First-principles data

Q: What does r2SCAN give for the (111) surface of ScCo2 (space group Fd-3m) (ending in half a plane of Co over Sc)?
A: The work function Φ is 3.0 eV.

Task: estimate the r²SCAN+rVV10 result for a (0001)-oriented surface of BaAgSb (space group P63/mmc) (outermost layer a half layer of Ba, subsurface AgSb) (remark: The ionisation energy lies outside the usual range, so it may be wrong).
Answer: work function Φ 1.2 eV

Task: estimate the r2SCAN result for the (001) surface of HoCo2Ge2 (space group I4/mmm) (ending in half a plane of Ho over Ge).
Answer: work function Φ 3.0 eV

Q: What does r2SCAN give for a (101)-oriented surface of Pt2AuAl (space group P4/mmm) (outermost layer Pt, subsurface Al)?
A: The work function Φ is 4.7 eV.

Q: What does r2SCAN give for a (110)-oriented surface of Cr3Si-type Nb3Rh (outermost layer a half layer of Nb, subsurface Nb and Rh)?
A: The work function Φ is 3.9 eV.

Q: What does r2SCAN give for the (001) surface of La3Ni2In3 (space group C2/m) (ending in In over La)?
A: The work function Φ is 3.3 eV.

Q: What does r2SCAN give for a (110)-oriented surface of ZrTiBi (space group I4/mmm) (outermost layer a half layer of Ti, subsurface ZrBi)?
A: The work function Φ is 3.2 eV.

Task: estimate the r2SCAN result for the (0001) surface of Zr5Al4 (space group P63/mcm) (ending in Zr3Al3 over Zr2Al).
Answer: work function Φ 3.9 eV

Q: What does r2SCAN give for a (001)-oriented surface of Sr3Ag4In4 (space group Immm) (outermost layer Ag, subsurface 2 In)?
A: The work function Φ is 3.9 eV.

Q: What does r2SCAN give for a (001)-oriented surface of Sr4YIn5 (space group P4/mmm) (outermost layer In, subsurface Y)?
A: The work function Φ is 4.2 eV.

Task: estimate the r²SCAN+rVV10 result for a (010)-oriented surface of Ba6Bi3O (space group Cmc21) (outermost layer 2 Ba, subsurface Ba).
Answer: work function Φ 2.6 eV

Q: What does r2SCAN give for a (311)-oriented surface of LaMg3Zn2 (space group C2/m) (outermost layer Zn, subsurface Zn and La2Mg6)?
A: The work function Φ is 3.6 eV.

Q: What does r2SCAN give for a (10-11)-oriented surface of Sc4PtZn2Ga (space group R-3m) (outermost layer Ga, subsurface Sc)?
A: The work function Φ is 3.9 eV.

Task: estimate the r2SCAN result for a (100)-oriented surface of TiMoCu (space group P4/nmm) (outermost layer a half layer of TiMoCu, subsurface TiMoCu).
Answer: work function Φ 3.7 eV

Q: What does r2SCAN give for a (10-10)-oriented surface of SrPdAu4 (space group P-6m2) (outermost layer SrAu, subsurface Pd)?
A: The work function Φ is 3.3 eV.

Q: What does r2SCAN give for a (100)-oriented surface of Mn3FeB4 (space group Pm) (outermost layer MnB, subsurface FeB)?
A: The work function Φ is 4.6 eV.